First-principles data

With r²SCAN, we obtain for UPd2Cd2 (I4/mmm) a max. atomic moment of 2.20 Bohr magnetons, a magnetic polarization J of 0.00 T, a modulus of the electron spin polarization P(E$_{F}$) of 0.0 % and an energy of the lowest non-ferromagnetic order relative to the ferromagnetic state of -43 meV per magnetic atom.